DFT results

The reaction [C6H13S]* + HfCl4 → Cl* + [C6H13S]HfCl3 at a full inhibitor layer of hexanethiol (bound by HexSH → C6H13S* + ½ H2; 6.1 per nm²) on bare (110) face of tungsten (1.48 nm² supercell) was studied in r2SCAN+rVV10 (remark: an unconfirmed saddle), where its transition-state Bader charge of the reacting W atom equals 0.33 e, its transition-state Bader charge of the reacting S atom equals -0.68 e, its transition-state Bader charge of the reacting Hf atom equals 1.96 e and its transition-state Bader charge of the reacting Cl atom equals -0.63 e.